Calculated properties

Compound; Symmetry; Functional; Result
rubidium silver thorium selenide (RbAgThSe3); Cmcm, orthorhombic; r2SCAN+rVV10; "4p orbital population per Rb atom (occupied states) 6.0; DOS-weighted average of E − E_VBM over occupied Rb 4p states -10.38 eV; 4d orbital population per Ag atom (occupied states) 9.8; DOS-weighted average of E − E_VBM over occupied Ag 4d states -3.55 eV; 6d orbital population per Th atom (occupied states) 2.3; 5f orbital population per Th atom (occupied states) 0.7"
intermetallic MgZrPd2Ga2; P-3m1, trigonal; r2SCAN meta-GGA; "4d orbital population per Zr atom (occupied states) 3.1; occupied Zr 4d band center relative to the Fermi level -2.26 eV; 4d orbital population per Pd atom (occupied states) 9.3; occupied Pd 4d band center relative to the Fermi level -3.54 eV; 4s orbital population per Ga atom (occupied states) 1.3; occupied Ga 4s band center relative to the Fermi level -6.74 eV"
palladium zinc antimonide (Pd3ZnSb); P21/m, monoclinic; r2SCAN meta-GGA; "5p orbital population per Sb atom (occupied states) 3.4; occupied Sb 5p band center relative to the Fermi level -4.49 eV"
Ti4MnPd3; P4/mmm; r2SCAN meta-GGA; "3d orbital population per Ti atom (occupied states) 2.8; occupied Ti 3d band center relative to the Fermi level -2.02 eV; 3d orbital population per Mn atom (occupied states) 6.0; occupied Mn 3d band center relative to the Fermi level -1.75 eV; 4d orbital population per Pd atom (occupied states) 9.2; occupied Pd 4d band center relative to the Fermi level -3.90 eV"
CaNiFeO(PO4)2; Pnma, orthorhombic; r2SCAN+U; "2p orbital population per O atom (occupied states) 5.1; DOS-weighted average of E − E_VBM over occupied O 2p states -2.97 eV"
bismuth zirconium fluoride (BiZr3F15); P-1, triclinic; r2SCAN meta-GGA; "6s orbital population per Bi atom (occupied states) 1.9; DOS-weighted average of E − E_VBM over occupied Bi 6s states -6.14 eV; 6p orbital population per Bi atom (occupied states) 0.8; DOS-weighted average of E − E_VBM over occupied Bi 6p states -4.15 eV; 4d orbital population per Zr atom (occupied states) 1.4; DOS-weighted average of E − E_VBM over occupied Zr 4d states -3.64 eV"
CaLaCo2; Amm2; r2SCAN meta-GGA; "5d orbital population per La atom (occupied states) 2.5; occupied La 5d band center relative to the Fermi level -1.73 eV; 4f orbital population per La atom (occupied states) 0.2; occupied La 4f band center relative to the Fermi level -1.23 eV; 3d orbital population per Co atom (occupied states) 7.9; occupied Co 3d band center relative to the Fermi level -2.09 eV"
strontium copper zinc germanide (Sr2CuZn4Ge3); P-4m2, tetragonal; r2SCAN meta-GGA; "4p orbital population per Ge atom (occupied states) 4.0; occupied Ge 4p band center relative to the Fermi level -2.76 eV"